Computed values

ωB97M-V//ωB97X-D3(BJ) gives the gas-phase dissociation NbCl5(OMe2)⁺ → NbCl4(OMe2)⁺ + Cl (remark: not checked against measurements) a dissociation energy (T = 0 K) of 0.63 eV.

ωB97M-V//ωB97X-D3(BJ) gives the gas-phase dissociation La(NMe2)2(OH)⁻ → La(NMe2)2⁻ + OH (remark: not checked against measurements) a dissociation energy (T = 0 K) of 4.93 eV.

ωB97M-V//ωB97X-D3(BJ) predicts that the gas-phase dissociation GaH2(NMe2)⁺ → GaH2 + NMe2⁺ (rearranged) (remark: not checked against measurements) has a dissociation energy (T = 0 K) of 1.29 eV.

ωB97M-V//ωB97X-D3(BJ) predicts that the gas-phase dissociation As(NEt2)2(OH)⁺ → As(NEt2)(OH) + NEt2⁺ (rearranged) (remark: not checked against measurements) has a dissociation energy (T = 0 K) of 0.40 eV.

ωB97M-V//ωB97X-D3(BJ) predicts that CF3 elimination from gaseous Mn(CF3)(CO)5⁺ yielding Mn(CO)5⁺ (remark: not checked against measurements; far from the other functionals; the double hybrid and the other functionals disagree) has a dissociation energy (T = 0 K) of 1.27 eV.

ωB97M-V//ωB97X-D3(BJ) predicts that the gas-phase dissociation Pt(OH)(Me-amd)⁺ → Pt(Me-amd)⁺ + OH (Me-amd: N,N'-dimethylacetamidinato) (remark: not checked against measurements) has a dissociation energy (T = 0 K) of 2.90 eV.

ωB97M-V//ωB97X-D3(BJ) gives the gas-phase dissociation Hf(NH2)(NMe2)2⁺ → Hf(NH2)(NMe2) + NMe2⁺ (rearranged) (remark: not checked against measurements) a dissociation energy (T = 0 K) of 4.03 eV.

ωB97M-V//ωB97X-D3(BJ) gives the gas-phase dissociation Ti(SMe)4⁺ (rearranged) → Ti(SMe)3 + SMe⁺ (rearranged) (remark: not checked against measurements; far from the other functionals) a dissociation energy (T = 0 K) of 2.54 eV.

ωB97M-V//ωB97X-D3(BJ) gives the gas-phase dissociation SnMe3(NiPr2)⁻ → SnMe3 + NiPr2⁻ (remark: not checked against measurements; the ion is at best metastable) a dissociation energy (T = 0 K) of 1.39 eV.

ωB97M-V//ωB97X-D3(BJ) gives the gas-phase dissociation BMe2(hfac)⁺ → BMe2 + hfac⁺ (rearranged) (hfac: hexafluoroacetylacetonato) (remark: not checked against measurements) a dissociation energy (T = 0 K) of 6.60 eV.

ωB97M-V//ωB97X-D3(BJ) predicts that the gas-phase dissociation Sc(NH2)(OiPr)2⁺ → Sc(NH2)(OiPr) + OiPr⁺ (rearranged) (remark: not checked against measurements) has a dissociation energy (T = 0 K) of 2.47 eV.

ωB97M-V//ωB97X-D3(BJ) predicts that the gas-phase dissociation WCl4(OiPr)2⁺ → WCl4(OiPr) + OiPr⁺ (rearranged) (remark: not checked against measurements; the ion is at best metastable) has a dissociation energy (T = 0 K) of -0.84 eV.

ωB97M-V//ωB97X-D3(BJ) gives the gas-phase dissociation La(iPr-fmd)3⁺ → La(iPr-fmd)2⁺ + iPr-fmd (iPr-fmd: N,N'-diisopropylformamidinato) (remark: not checked against measurements) a dissociation energy (T = 0 K) of 2.28 eV.

ωB97M-V//ωB97X-D3(BJ) predicts that the gas-phase dissociation Hf(OMe)3(OSiMe3)⁺ → Hf(OMe)2(OSiMe3) + OCH3⁺ (rearranged) (remark: not checked against measurements) has a dissociation energy (T = 0 K) of 3.49 eV.

ωB97M-V//ωB97X-D3(BJ) predicts that the gas-phase dissociation NiMe2(cod)⁺ (rearranged) → NiMe(cod)⁺ + CH3 (cod: 1,5-cyclooctadiene) (remark: not checked against measurements; a ground state's spin is unsure) has a dissociation energy (T = 0 K) of 3.18 eV.

ωB97M-V//ωB97X-D3(BJ) gives the gas-phase dissociation Pd(NH2)(hfac)⁺ → Pd(hfac) + NH2⁺ (hfac: hexafluoroacetylacetonato) (remark: not checked against measurements) a dissociation energy (T = 0 K) of 4.63 eV.

ωB97M-V//ωB97X-D3(BJ) gives the gas-phase dissociation ScH(NMe2)2⁻ → Sc(NMe2)2 + H⁻ (remark: not checked against measurements) a dissociation energy (T = 0 K) of 2.74 eV.

ωB97M-V//ωB97X-D3(BJ) predicts that the gas-phase dissociation Te(tBu)Cl⁻ → Te(tBu) + Cl⁻ (remark: not checked against measurements) has a dissociation energy (T = 0 K) of 0.63 eV.

ωB97M-V//ωB97X-D3(BJ) predicts that the gas-phase dissociation ScH(tBu)2⁺ → Sc(tBu)2 + H⁺ (remark: not checked against measurements) has a dissociation energy (T = 0 K) of 10.04 eV.

ωB97M-V//ωB97X-D3(BJ) predicts that the gas-phase dissociation CrO2H(NMe2)⁻ → Cr(O)H(NMe2) + O⁻ (remark: not checked against measurements; unsure, as CCSD(T) disagrees; the double hybrid and the other functionals disagree) has a dissociation energy (T = 0 K) of 5.60 eV.